[r²SCAN] SiC [P63mc], cleavage on the (10-14) plane, 4H polytype, cut between atomic planes 0.16 Å apart, with Si outermost on one side and C on the other (remark: not checked against measurements; may depend on the slab's thickness): relaxed work of separation (both faces together, in the 1×1 cell) = 6.73 J/m², rigid work of separation (both faces together, unrelaxed) = 9.41 J/m², rigid work of separation per broken bond = 3.31 eV
[PBEsol on rescaled r²SCAN geometries] Ba1 O3 Sn1 [Pm-3m], (110) cleavage, ideal cubic perovskite, cut sharing one atomic plane between the two sides, O terminating both halves (remark: not checked against measurements; may depend on the slab's thickness): relaxed work of separation (both faces together, in the 1×1 cell) = 2.61 J/m²
[PBEsol on rescaled r²SCAN geometries] AlN [F-43m], cleavage on the (100) plane, with a stepped cut in a cell of 6.18 × 6.18 Å (remark: not checked against measurements; may depend on the slab's thickness): relaxed work of separation (both faces together, for the lowest structure found in r2SCAN) = 7.56 J/m²
[r²SCAN+rVV10 on r²SCAN geometries] Y [P63/mmc], (0001) cleavage, fracture between adjacent planes of atoms initially 2.85 Å apart (remark: not checked against measurements): relaxed work of separation (both faces together, in the 1×1 cell) = 2.44 J/m², rigid work of separation (both faces together, unrelaxed) = 2.45 J/m², peak traction (in rigid separation, estimated at r2SCAN's peak opening) = 8.76 GPa